Calculated properties

Compound  Space group  System  Method  Remark  Surface energy per unit area [J/m²]
(001) Rb2Cu2TeS surface  P21/m  -  r2SCAN meta-GGA  -  0.2
zirconium ruthenium boride ZrRuB  P-62m  (20-21)-oriented surface  r2SCAN meta-GGA  -  2.8
palladium germanide Pd5Ge3  C2/c  (021)-oriented surface  r2SCAN meta-GGA  -  1.0
Pt8Cu4Pb  I4/mmm  (100) surface  r2SCAN meta-GGA  -  1.3
bismuth vanadium oxide Bi25VO40  C2  (11-1)-oriented surface  r2SCAN meta-GGA  perhaps lowered by a distortion  0.6
(110) Si2O3Se surface  Cm  -  r²SCAN+rVV10  -  1.2
BeB2ON2  Cmc21  (100) surface  r2SCAN meta-GGA  -  1.1
NbCuAg intermetallic  P4/nmm  (001)-oriented surface  r2SCAN meta-GGA  -  0.9
magnesium vanadium oxide Mg11V10O21  Cm  (113)-oriented surface  r2SCAN meta-GGA  -  1.9
cadmium indium zirconium sulfide CdIn2Zr2S8  Imm2  (110)-oriented surface  r²SCAN+rVV10  -  0.4
indium tin nitride In2SnN2  P63/mmc  (0001)-oriented surface  r2SCAN meta-GGA  -  0.2
cadmium platinum selenide Cd23PtSe24  P-1  (10-2)-oriented surface  r2SCAN meta-GGA  -  0.4
(11-20) BiV2Te3I surface  P3m1  -  r²SCAN+D4  -  0.7
(01-18) Lu2Mg2NiCuBi4 surface  R3m  spin polarisation off  r²SCAN+rVV10  -  0.9
(2-1-12) CaAs2O6 surface  P-31m  -  r2SCAN meta-GGA  -  1.0
Ti4Pt13Au3 intermetallic  P-3m1  (0001)-oriented surface  r2SCAN meta-GGA  -  1.0
copper aluminum oxide CuAl2O4  I41/amd  (110)-oriented surface  r²SCAN+U  -  1.5
BaTb2Ir6 intermetallic  P-3m1  (0001)-oriented surface, a different cut  r2SCAN meta-GGA  -  0.8
sodium silver gallium oxide NaAgGa2O4  P21  (203)-oriented surface  r2SCAN meta-GGA  may be polar  1.1
lithium yttrium copper selenide LiY2CuSe4  R3m  (0001)-oriented surface  r2SCAN meta-GGA  may be polar  0.7
(011) Cu2NS4 surface  Pca21  -  r²SCAN+rVV10  perhaps lowered by a distortion  0.5
LaYO3  Cm  (20-1) surface  r2SCAN meta-GGA  -  0.8
chromium rhenium nitride CrRe2N2  Pbcm  (001)-oriented surface  r2SCAN meta-GGA  -  1.7
copper aluminum germanide Cu2Al2Ge  P-3m1  (10-11)-oriented surface  r2SCAN meta-GGA  perhaps lowered by a distortion  0.6
Sc3Ge6SbTe12  P-1  (100) surface  r²SCAN+rVV10  may be polar  0.4
tungsten iridium boride W3IrB3  Cmcm  (010)-oriented surface  r2SCAN meta-GGA  -  3.0
SrRh2O4  Pnma  (210) surface  r2SCAN meta-GGA  -  1.8
Zn3GeAs2S2  P-4m2  (114) surface  r2SCAN meta-GGA  -  0.6
(132) Ni3GaGe2Si3 surface  Imm2  spin polarisation off  r2SCAN meta-GGA  -  1.2
cesium gallium selenide CsGaSe2  C2/c  (130)-oriented surface  r2SCAN meta-GGA  -  0.2
potassium beryllium arsenide KBeAs  P63/mmc  (0001)-oriented surface  r²SCAN+rVV10  may be polar  1.1
Ba2Zr2TiO8  Cm  (001) surface  r2SCAN meta-GGA  -  1.1